Computed values

BaBe2F8Hg (C2/m) by r2SCAN shifted to the HSE06 gap -> onset of direct absorption at 1 per μm 6.19 eV, computed onset above band gap 0.55 eV, onset of direct absorption at 10 per μm 7.12 eV, direct absorption at 589 nm 0.00 per μm, efficiency of an ideal solar cell 0.5 μm thick by direct absorption 0.0 %